DFT results

ZrOsSi (Ima2), species: Sb by r2SCAN => energy given off on taking up solid Sb 0 eV per Sb atom, first-step antimony uptake by weight of starting material 0.0 %